Computed values

According to r2SCAN meta-GGA, Mo₄Cr₃ [I4/mmm, #139] has a heat of formation of 0.1 eV/atom.
According to r2SCAN+rVV10, Lu₂CoGa₃ [P3̄m1, #164] has a heat of formation of -0.6 eV/atom.
According to r2SCAN meta-GGA, ScTi₂VC₃N [Amm2, #38] has a heat of formation of -1.0 eV/atom.
At the DFT (PBEsol) level, Zr5NiSb3 [P63/mcm] shows a heat of formation of -0.8 eV/atom.